Simulation summary

[DD-PBE0 on r2SCAN geometries] extra calcium atom in amorphous hydrogenated silicon carbide (a-SiC:H) with H content of 42%, mean of per-cell minimum-energy sites (remark: not checked against measurements; the glass is a bond-switching model; a charge between them is left out, as it didn't stay on the guest): transition level above valence band (+2/0) = 1.77 eV
[DD-r2SCAN] gallium nitride (GaN), Mn_Ga defect, minimum-energy configuration at every charge state (remark: not checked against measurements): transition level above valence band (0/-1) = 1.83 eV, pressure coefficient of the transition level's height above the valence band (0/-1) = 19 meV/GPa, pressure coefficient of the transition level's depth below the conduction band (0/-1) = 19 meV/GPa [experimental value: GaN (P63mc): defect level above the valence band = 1.8 eV (for Mn, acceptor ionization energy)]
[HSE06] ordered In0.125Al0.875N (Cm, No. 8), As_i defect, ordered phase of the alloy (remark: a lower state may be missing; the guest may have taken a host atom's site; an unsure finite-size correction; the host's gap may be too narrow; this method missed its lab check): transition level above valence band (+5/+3) = 1.36 eV, transition level below conduction band (+5/+3) = 3.19 eV
[r2SCAN] N_O in low-density a-InGaZnO4 (4.75 g/cm³), on a threefold-coordinated O site with In neighbors at 2.11, 2.14 and 2.26 Å in the pristine host (remark: a learned potential made the glass; not checked against measurements, and a related check on crystals missed; one site in one model): transition level above valence band (+1/-1) = 0.95 eV
[HISS] monoclinic HfO2 (P2_1/c, No. 14), Ir_Hf defect, spin-polarized, total moment 1 μB at charge state -4 and 0 μB at charge state -5, not the lowest-energy structure but a metastable one at charge state -4 (remark: it has rearranged away from the named sites; one charge is never the lowest (negative U); an unsure charge correction; this method missed its lab check): transition level above valence band (-4/-5) = 5.28 eV, transition level below conduction band (-4/-5) = 1.29 eV
[HSE06] aluminum arsenide (AlAs), Ta_Al defect (remark: spin-orbit coupling matters here, and is left out; less sure for a partly filled d or f shell): transition level above valence band (+2/+1) = 0.44 eV, transition level below conduction band (+2/+1) = 1.65 eV, transition level above valence band (+1/0) = 1.02 eV, transition level below conduction band (+1/0) = 1.07 eV
[DD-RSH-CAM] diamond-cubic Ge (Fd-3m), H on Ge's site (remark: an unsure finite-size correction; a charge may not be stable; spin-orbit coupling matters here, and is left out; may be too deep; this method missed its lab check): transition level above valence band (-2/-3) = 0.53 eV, transition level below conduction band (-2/-3) = 0.18 eV
[r2SCAN] beta-Ga2O3, N_O defect, at the O site with 3 Ga neighbors (average distance 1.91 Å), spin moment 0 μB in the +3 charge state and 1 μB in the +2 charge state, with the +3 charge state in a metastable structure (remark: one charge is never the lowest (negative U); a lower electronic state was found; one charge would lose its carrier to a band; this method missed its lab check): transition level above valence band (+3/+2) = -0.25 eV, transition level below conduction band (+3/+2) = 3.27 eV